DFT results

Compound, System, Functional, Total dipole moment [D]
gaseous HfH2F2, name: difluorodihydridohafnium, ωB97M-V without VV10//ωB97X-D3(BJ), 0.34